## GaAl2P3 (space group C222, #21)
r²SCAN results
cell volume per atom: 20 A^3/atom

## IrW3O8 (space group Immm)
r²SCAN results
avg. distance from W to its 6 NNs: 2.006 Å